Q: What does ωB97M-V//r²SCAN+rVV10 give for the reaction C6H15OSi* + H2O → C6H16OSi + OH* at a full inhibitor layer of butyl(dimethylamino)dimethylsilane (bound by SiMe2(nBu)(NMe2) + H* → SiC6H15* + C2H7N; 2.5 per nm²) on non-crystalline HfO2 with 6.7 surface OH groups per square nanometer (slab cell with a surface area of 1.19 nm²) (remark: r2SCAN+rVV10 missed its lab check on layers' densities and losses; crowded by its periodic images; one patch of a glass that a learned potential made)?
A: The transition-state energy relative to the adsorbed state is 0.80 eV and the transition-state energy relative to the separated reactants is -0.25 eV.

Q: What does r²SCAN+rVV10 give for the reaction [C6H6N]* + AlCl3 → Cl* + [C6H6N]AlCl2* at a full inhibitor layer of aniline (bound by aniline → C6H6N* + ½ H2; 2.7 per nm²) on clean W(110) (slab cell with a surface area of 1.48 nm²)?
A: The Bader net atomic charge of the reacting W at the saddle point is 0.13 e, the Bader net atomic charge of the reacting N at the saddle point is -1.22 e, the Bader net atomic charge of the reacting Al at the saddle point is 2.35 e and the Bader net atomic charge of the reacting Cl at the saddle point is -0.67 e.